First-principles data

| crystal | symmetry | case | functional | magnetization M [Bohr magnetons per atom] |
|---|---|---|---|---|
| L10 NiPd(1 1 0) | P4/mmm, No. 123 | 5.7 Å slab | r2SCAN | 0.65 |
| PtCrSb2(10-10) | P-3m1, No. 164 | 3.6 Å slab | PBE | 1.05 |
| MgS | - | (001) film, about 10 Å thick, with Mn for the outermost Mg | PBE | 1.22 |
| L12 Fe3Ni | - | - | r2SCAN | 2.29 |
| MnBi2Te4 | R-3m, No. 166 | 2D form, 1 ML | r2SCAN+D3(BJ) | 0.71 |
| Mn2CoNi | P4/mmm, No. 123 | - | PBEsol | 2.16 |
| Co2AgCu(0 1 0) | Cm, No. 8 | 7.7 Å slab | PBEsol | 0.84 |
| Ta2WVO8 | P2/m, No. 10 | - | PBEsol | 0.15 |